Computed values

LAK ΔSCF on r²SCAN geometries gives a Ga atom (neighbours O at 1.83, 1.84 and 1.86 Å; H at 1.59 Å; nearest metal Zn at 2.91 Å; 1.59 Å from the defect) at an O vacancy holding one H (charge -1; as H on metal; the missing O was bonded to 1 In, 1 Ga and 1 Zn; nearest metals Ga at 1.8 Å, Zn at 2.1 Å, In at 2.6 Å, Zn at 2.7 Å and Zn at 3.3 Å) in amorphous InGaZnO$_4$ (remark: not checked against measurements; a learned potential made the glass; it may ionize in a larger cell; metals trap two of the electrons, and in HSE06 such forms are almost never as stable as charge +1; includes a lasting rearrangement of the glass; without the cell's charged background, about 0.2 eV higher per unit of positive charge) a Ga 2p core-level shift (CLS) from the mean Ga binding energy in the pristine film of -0.04 eV.